DFT results

RPBE-D3(0) on r2SCAN+rVV10 geometries run on one H atom on free-standing monolayer h-BN with a four-atom hole (one N and its three neighbours) whose 6 rim atoms are replaced by O, where it comes down on the surface finished: net spin moment = 1 μB
transition-state theory on optB88-vdW//r2SCAN+rVV10 run on wurtzite-type CoO(0001) surface with a bridging OH coverage of 5.7 nm⁻² (model of the native oxide of Co), HfCl4 adsorbed on a full inhibitor layer of acetic acid (bound by AcOH + OH* → C2H3O2* + H2O; 5.7 per nm²), A = 1.40 nm² per cell (remark: not checked against measurements; this method nearly closes the oxide's gap; with estimated vibrations) finished: log10 of the rate constant of molecular desorption in s⁻¹ (150 °C) = 12.3
a mean-field microkinetic model on optB88-vdW//rev-vdW-DF2 (worse than guessing on published processes) run on NiSi2 growth on the Si-terminated (111) surface of NiSi2 by thermal ALD (Ni(C5H5)2 first, Si3H8 second), doses: 10 Pa for 2 s then 100 Pa for 10 s, with 5 s purges (remark: this model missed its lab check; growth from the precursor alone may be false; the model has no sink for the precursor's carbon, so any that stays limits growth; no sign that the precursor is stable; the window has gaps; a dose's limit may be the assumed depth at some temperatures) finished: highest temperature of the ALD window (scanned from 50 to 400 °C) = 400 °C
PBEsol on r2SCAN+rVV10 geometries run on MFM capacitor at V = 0 (film: Pca21 Hf0.5Zr0.5O2 (001), both electrodes: Mo (110)), single-domain ordered alloy 8 cation planes thick, atomically sharp interfaces, body-centered cubic molybdenum strained to the film, polarization measured from cubic fluorite, top contact with 1/2 additional fluorine atoms per outermost cation (remark: not checked against measurements) finished: difference between the polarities in the two interfaces' mean electron barrier (polarized up minus down) = 0.22 eV, energy difference between the polarities (polarized up minus down) = -0.13 J/m²
optB88-vdW//rev-vdW-DF2 run on SiH3* on Ni-terminated δ-Ni2Si(100) (b < a < c), in-plane cell area 1.05 nm² (remark: not checked against measurements) finished: mean formation energy per adsorbate (7.6 per nm², against SiH4(g) and H2(g)) = -0.68 eV
LDA run on wurtzite GaN with 25% Sc on the cation sublattice, (0001)-oriented film at +1% epitaxial strain, biaxial, one Ga36Sc12N48 special quasirandom structure, uniform switching through the hexagonal layered (h-BN-type) phase (remark: the same calculation in r2SCAN+rVV10 missed its lab check; real films switch at far lower fields) finished: intrinsic coercive field from the path's steepest slope (forward) = 26.0 MV/cm, intrinsic coercive field from the path's steepest slope (backward) = 26.2 MV/cm
r2SCAN+rVV10 on rescaled rev-vdW-DF2 geometries run on substitutional N impurity at a lattice site 4.4 Å beneath the (111) surface of Ir, relaxed N position: off-site (remark: the same calculation in rev-vdW-DF2 missed its lab check on pure metals) finished: substitution energy (N taken from gaseous NH3 minus 3/2 H2, Ir returned to solid Ir) = 4.71 eV
ωB97M-V//ωB97X-D3(BJ) run on gas-phase ZrCl3⁺ production via e⁻ + ZrCl3(OSiH3) → ZrCl3⁺ + SiH3O + 2e⁻ (remark: not checked against measurements) finished: thermochemical threshold energy at 0 K = 13.54 eV
r2SCAN ΔSCF on r2SCAN+rVV10 geometries run on Al2O3(0001) (α phase, clean surface), F atom (bonded to W; one of 4 alike) of intact adsorbed WF6, surface concentration Γ = 0.73 nm⁻² (remark: its lab check passed, but had no case like this; partly dissociated, with a bond stretched by over 18%; at best metastable, as a reacted form is lower; a bond of the surface opens; less sure, as electrons probably drifted into a level that the hole pulls down) finished: core-level F 1s binding energy (from the vacuum level of the adsorbate-free surface, calibrated to one measured line) = 690.63 eV
r2SCAN run on diamond-cubic Ge, Fe interstitial (Fe_i), most stable configuration of each charge state finished: relaxation volume (charge +1, Fermi level at the valence band top) = 9.1 Å³, relaxation volume (charge +1, Fermi level at the conduction band bottom) = 16.5 Å³, slope of the formation energy with tensile biaxial strain in the (001) plane (charge +1, Fermi level at the valence band top) = -53 meV/%, slope of the formation energy with tensile strain under uniaxial stress along [110] (charge +1, Fermi level at the valence band top, minimum over orientations) = -30 meV/%, slope of the formation energy with tensile strain under uniaxial stress along [110] (charge +1, Fermi level at the valence band top, maximum over orientations) = -22 meV/%
ωB97M-V/C-PCM//B3LYP-D4 run on the aqueous cleavage of the Si-C bond of Si(OH)3-CH3 (a cluster model of a low-k organosilicate) by OH⁻ with N(CH3)4⁺, 3 further explicit waters, etchant at 1 mol/L, its parts already together, associative path (remark: this method missed its lab check) finished: Gibbs energy of the reactant complex relative to the separated reactants (25 °C) = -17.4 kJ/mol, Gibbs energy of the first transition state relative to the separated reactants (Si-O forms, 25 °C) = 36.4 kJ/mol, Gibbs energy of the intermediate relative to the separated reactants (adduct, 25 °C) = 19.9 kJ/mol, Gibbs energy of the second transition state relative to the separated reactants (Si-C breaks and H transfer, 25 °C) = 104.5 kJ/mol, Gibbs energy of the product complex relative to the separated reactants (25 °C) = -107.6 kJ/mol
ωB97M-V/SMD//B3LYP-D4 run on the aqueous cleavage of the Ga-P bond of Ga(OH)2(H2O)-PH2 (a cluster model of GaP) by acid hydrolysis with H3O⁺, 2 further explicit waters, etchant at 1 mol/L, hydrolysis (remark: this method missed its lab check; includes the metal's uptake of water; the metal may hold too few waters) finished: electronic energy of the reactant complex relative to the separated reactants = -88.2 kJ/mol, electronic energy of the first transition state relative to the separated reactants (3 H transfers) = -10.3 kJ/mol, electronic energy of the product complex relative to the separated reactants = -63.7 kJ/mol
LAK on r2SCAN geometries run on amorphous phase of In-Ga-Zn-O with 2:2:1 cation stoichiometry, O atom (bonded to 2 In and 1 Ga; 2.90 Å from the defect) at interstitial H (charge -1; as a hydroxyl; nearest metals In at 2.6 Å, Ga at 2.7 Å, In at 2.8 Å, In at 2.9 Å and In at 2.9 Å) (remark: such values missed their lab check; a learned potential made the glass; the structure isn't a minimum in HSE06; metals trap two of the electrons, and in HSE06 such forms are almost never as stable as charge +1; includes a lasting rearrangement of the glass) finished: quadrupole coupling C_Q of ¹⁷O = 4.49 MHz
RPBE//r2SCAN+rVV10 run on 4H-SiC(0001), with one H on each top Si atom, reaction Si-H* + MoO2Cl2 → Si-MoO2Cl* + HCl (ligand exchange on a hydrogen-ended surface), A = 0.98 nm² per surface cell (remark: not checked against measurements; a spin crossing wasn't calculated; on the hexagonally stacked one of this polytype's two terraces; the saddle covers only part of the step) finished: activation barrier (from the adsorbed state) = 1.75 eV, transition-state energy (relative to the separated reactants) = 1.89 eV
HSE06 run on C dangling bond with three Si neighbors and an added H atom near the 4H-SiC(11-20)/SiO2 interface, depth 0.9 Å in 4H-SiC, interface 2 (remark: one site in one model) finished: net spin moment (charge state 0) = 0.00 μB
r2SCAN + Boltzmann transport with a constant mean free path run on orthorhombic SrAu3Al2 (Pnma, no. 62), crystal structure from r²SCAN, cell edges b, c, a in order of increasing length (remark: this method missed its lab check; the bands' parts of the mean Hall coefficient nearly cancel, so unequal scattering could change even its sign) finished: apparent carrier density from the size of the mean Hall coefficient at 295 K = 1.52 ×10²² cm⁻³, Hall mobility at 295 K per nm of mean free path = 1.84 cm²/(V s)
r2SCAN+rVV10 run on polar Pca2₁ Hf0.5Zr0.5O2 containing Y on 6.25% of cation sites together with compensating O-site vacancies on 1.56% of O sites, (111) growth plane, -2% biaxial strain, disorder represented by a single quasi-random Hf15Zr15Y2O63 supercell finished: volume per cation site = 33.14 Å³, mean polar displacement of the anions from their fluorite sites = 0.278 Å, mean in-plane stress (positive if tensile) = -7.9 GPa
rev-vdW-DF2//r2SCAN+rVV10 run on trisilylamine adsorbed on bare α-quartz SiO2(0001), closed by siloxane bridges, coverage 0.70 per nm², intact (remark: not checked against measurements) finished: adsorption energy (negative if bound) = -0.41 eV
r2SCAN ΔSCF on r2SCAN+rVV10 geometries run on Mo(110)-(2×1) with 0.5 ML of O in threefold hollow sites, O atom (bonded to H and C, and to 2 Mo of the surface) of intact adsorbed iPrOH, surface concentration Γ = 0.89 nm⁻² (remark: not checked against measurements) finished: core-level O 1s binding-energy shift (relative to O bonded to H and C in gaseous iPrOH, after adding the adsorbate-free surface's work function) = 0.21 eV, initial-state part of the O 1s shift (relative to O bonded to H and C in gaseous iPrOH, after adding the adsorbate-free surface's work function) = 3.32 eV, final-state (screening) part of the O 1s shift (relative to O bonded to H and C in gaseous iPrOH, after adding the adsorbate-free surface's work function) = -3.11 eV
transition-state theory with Eckart tunneling on PBE0-D3(BJ)//ωB97X-D3(BJ) run on gas-phase proton-transfer reaction SiH(CH3)3 + HCl → SiHCl(CH3)2 + CH4 (remark: the same calculation in ωB97M-V missed its lab check on rates) finished: log10 of the rate constant in cm³ molecule⁻¹ s⁻¹ (100 °C, high-pressure limit) = -32.2, log10 of the rate constant in cm³ molecule⁻¹ s⁻¹ (200 °C, high-pressure limit) = -28.1, log10 of the rate constant in cm³ molecule⁻¹ s⁻¹ (300 °C, high-pressure limit) = -25.5, log10 of the rate constant in cm³ molecule⁻¹ s⁻¹ (400 °C, high-pressure limit) = -23.6
r2SCAN run on an extra O atom in amorphous TiSi, mean over cells, at the most stable site (remark: a most stable site has a host atom moved to another place, and a lower one may have been missed; a learned potential made the glass) finished: distance from O to the nearest host atom = 1.96 Å, coordination number of O = 4.3
a collision-limit estimate on ωB97M(2)//PBE0-D3(BJ) with Lindemann falloff run on the gas-phase reaction (CH3)3CNH2 → CH3C(CH3)NH2 + CH3 (remark: not checked against measurements) finished: log10 of an upper bound on the rate constant in s⁻¹ (300 °C, in 100 Pa of N2) = -12.3
LAK on r2SCAN geometries run on a-InGaZnO4 (cooling rate 3 K/ps), In atom (neighbours O at 2.05, 2.11, 2.17, 2.18 and 2.25 Å; nearest metal Zn at 3.09 Å; 4.02 Å from the defect) at interstitial H (charge 0; as H on metal; nearest metals In at 2.0 Å, Ga at 2.1 Å, Ga at 2.7 Å, Ga at 2.7 Å and In at 2.8 Å) (remark: a learned potential made the glass; the structure isn't a minimum in HSE06; this form is never the stable one in HSE06) finished: net s spin on the atom (in its PAW sphere) = -0.001 electrons, net p spin on the atom (in its PAW sphere) = 0.000 electrons, net d spin on the atom (in its PAW sphere) = 0.000 electrons
rev-vdW-DF2 run on the reaction Ti(CH3)Br3* → TiBr3* + CH3* on Al-terminated γ-TiAl(110) (remark: this method missed its lab check) finished: activation barrier from the adsorbed reactant = 0.62 eV